Simulation summary

- Ca3Hg2 in P4/mbm: r2SCAN+rVV10 incompressibility 36 GPa
- Al2PdSr2 in Immm, (3 1 0) surface plane: r2SCAN work function φ 2.90 eV
- CuPbS3Y in Pnma: r2SCAN mass per unit volume 5.79 g cm⁻³, decomposition energy ΔEd (compound minus competing phases) -17 meV atom⁻¹, E_coh 4.59 eV atom⁻¹; vs expt.: CuPbS3Y (orthorhombic): density = 5.818 g/cm³ (calculated from lattice parameters, X-ray diffraction)
- LaN5Si3 in P2_12_12_1: r2SCAN mass per unit volume 4.56 g cm⁻³, decomposition energy ΔEd (compound minus competing phases) -12 meV atom⁻¹, E_coh 6.13 eV atom⁻¹